{"formula": "dried amorphous SiO2 surface with strained, exposed Si and a free OH density of 1.4 nm⁻²", "case": "surface O atom (bonded to Si, and to Ga of the adsorbate; 0.9 Å below the adsorbate-free surface's top heavy atom) beside reacted GaMe3 (split into C2H6Ga (on O) and CH3 (on Si)), adsorbed at a surface density of 0.69 × 10¹⁴ per cm²", "xc": "r2SCAN+rVV10", "remark": "one small patch, and a learned potential made the glass; the surface is metastable, as it has a lower form; other products may be lower", "bond length O-Si [Å]": 1.59, "bond length O-Ga (to the adsorbate) [Å]": 1.81}